Computed values

MnCu4ZnInGa in P4mm, 2/2 superlattice; r2SCAN (remark: doubtful: it includes the strain energy of another functional's geometry); heat of formation: -0.1 eV per atom
CdAlPd2 in Fm-3m; r2SCAN; heat of formation: -0.6 eV per atom
YSiGe in P6/mmm, 1/1 superlattice; r2SCAN; heat of formation: -0.5 eV per atom
Co2TiSi2 in I4/mmm; BEEF-vdW; heat of formation: -0.6 eV per atom
CaRhSiN in P4/nmm; HSE06; heat of formation: -1.2 eV per atom
PtAuAg2 in R-3m, 2/2 superlattice; r2SCAN; heat of formation: -0.1 eV per atom
Ti2Pt2CuPdAu2 in P-4m2, 2/2 superlattice; PBEsol; heat of formation: -0.6 eV per atom
Hf3Nb3Sn2 in R32, 1/1 superlattice; HSE06; heat of formation: -0.2 eV per atom
YGaGe in P2/m, 1/1 superlattice; r2SCAN; heat of formation: -0.7 eV per atom
rock-salt InAs in Fm-3m; PBEsol; heat of formation: -0.1 eV per atom [experiment: InAs (ZnS type, F-43m): formation enthalpy -57.7 kJ/mol (298 K)]
LaScAg2Cd2P4 in P3m1, 1/1 superlattice; PET-OMat-S (machine-learned potential); heat of formation: -0.6 eV per atom
WIr2Ga in P4/mmm; PET-OMat-S (machine-learned potential); heat of formation: -0.4 eV per atom
MnNiSeS in P-4m2, 4/4 superlattice; r²SCAN+rVV10; heat of formation: -0.4 eV per atom
V4MoWMnFe in Pm, 2 + 2 superlattice; SevenNet-0 (machine-learned potential); heat of formation: -0.2 eV per atom
NaAgCd2In2S6 in Pc, 2/2 superlattice; r2SCAN; heat of formation: -0.8 eV per atom
CdZn5Se3S3 in R3, 2/2 superlattice; PBEsol; heat of formation: -0.7 eV per atom